Calculated properties

Ta7VC8 (P-1)
functional: HISS
N(E) within ~0.4 eV of EF: 0.260 states/eV per atom

ThPtAl (P31m, trigonal), neutral Pt-site vacancy (9-fold site), pure-element reservoirs, 54-atom supercell
functional: PET-OMat-S (machine-learned potential)
defect formation enthalpy ΔHf: 3.3 eV

Hf4InGaN2 (P-6m2, hexagonal), O substituting for N, 1/8 substitution
functional: LDA
remark: doubtful: it includes the strain energy of another functional's geometry
substitution energy E_sub: -0.8 eV

Hf4IrZn3 (Pmmm, orthorhombic), neutral N interstitial defect, pure-element reservoirs, 32-atom supercell
functional: optB88-vdW
remark: doubtful: it includes the strain energy of another functional's geometry
defect formation enthalpy ΔHf: -2.1 eV

SnGe10Si (P3m1, trigonal), neutral Ge on the Sn site, 48 atoms per supercell
functional: LDA
calculated ε(lowest unoccupied) − ε(highest occupied): 0.000 eV

Ta8Co (I4/mmm, tetragonal), (1 1 0) face, film thickness 20.3 Å
functional: HISS
work function φ: 5.1 eV

PaCl4 (I4_1/amd, tetragonal), (0 0 1) face, film thickness 13.1 Å
functional: GGA-PBEsol
surface energy γ: 0.1 J m-2

Nb4BSi (P4/mcc, tetragonal), vanadium substituting for Nb, 1/16 substitution
functional: r2SCAN+SOC
remark: doubtful: the cells may differ in a second way, such as a distortion that only some of them made, so their differences needn't come from the stated change
N(E) within ~0.4 eV of EF: 0.489 states/eV per atom

monoclinic CeNbO4, (0 1 0) face, film thickness 16.8 Å
functional: GGA-PBEsol
surface energy γ: 1.2 J m-2

CuCdHgAlS4 (I-4)
functional: HSEsol
hole effective mass (harmonic mean over directions): 0.483 m_0

YbHg2, (11-20)-cut slab, thickness ~10 Å, Au replacing the outermost Hg atoms
functional: LDA
work function φ: 4.1 eV

triclinic IrTe2 (P-1), (100) surface, 9.1 Å film
functional: optB88-vdW
N(E) within ~0.2 eV of EF: 0.451 states/eV per atom

La3PdIn11 (P4/mmm, tetragonal), neutral In-site vacancy (site 3 of 4), 30 atoms per supercell
functional: r²SCAN
N(E) within ~0.4 eV of EF: 0.432 states/eV per atom

MgRh3Zn2O8 (R-3m, rhombohedral), neutral O-site vacancy (next to 3 Rh and 1 Zn), 28 atoms per supercell
functional: GGA-PBEsol
N(E) within ~0.4 eV of EF: 0.453 states/eV per atom

Ta4AlC3 (P63/mmc), Na substituting for Ta (3-fold site), 3.12% Na
functional: HISS
N(E) within ~0.4 eV of EF: 0.219 states/eV per atom

ZrTiNi2Ge2 (P-4m2, tetragonal)
functional: GGA-PBEsol
volume per atom: 16 A^3/atom